Calculated properties

* Zr5Si3(0001) [P6_3/mcm] on a ZnS(0001)A [P6_3mc] [4H polytype] substrate: r2SCAN+rVV10 (remark: this method failed a lab check: work of separation) work of separation 2.51 J/m²
* ZrIr3(100) [Pm-3m] on a CoPt(001) [P4/mmm] substrate: r2SCAN+rVV10 work of separation 6.24 J/m², shortest distance across 2.56 Å, contact potential 0.65 eV
* Os(0001) on OsO2(110) (rutile structure): r2SCAN+rVV10 work of separation 2.52 J/m², work of adhesion (at most twice the metal's surface energy) 2.52 J/m², contact angle 108 degrees, spacing 1.75 Å
* TiCoSb(110) [F-43m] on a LaYO3(100) [Pnma] substrate: r2SCAN+rVV10 work of separation 2.15 J/m², shortest distance across 1.88 Å, interface dipole 1.50 eV
* TiSb2(110) [I4/mcm] on a NdOCl(001) [P4/nmm] substrate: r2SCAN+rVV10 (remark: this method failed a lab check: work of separation) work of separation 0.37 J/m²
* graphite-type C(0001)–CoAl(110) interface: r2SCAN+rVV10 (remark: this method failed its lab check) work of separation 0.38 J/m², work of adhesion (at most twice the metal's surface energy) 0.38 J/m², contact angle 149 degrees
* Zr(10-10) [P6_3/mmc] on a CdTe(110) [F-43m] substrate: r2SCAN+rVV10 (remark: this method failed a lab check: work of separation) work of separation 1.94 J/m²
* MoO2(100) [P4_2/mnm] on a LiC(101) [Immm] substrate: r2SCAN+rVV10 (remark: this method failed a lab check: work of separation) work of separation 0.35 J/m²